Calculated properties

r2SCAN+rVV10 gives Bi₂Se₂Te (space group R3m, #160) a ΔHf of -0.4 eV atom⁻¹. When Bi2Se2Te (R-3m) is measured, the formation enthalpy is -128 kJ/mol.
r2SCAN+rVV10 gives Ge₂O₇Pb₂Rb₂ (space group P-3m1, #164) a ΔHf of -1.8 eV atom⁻¹.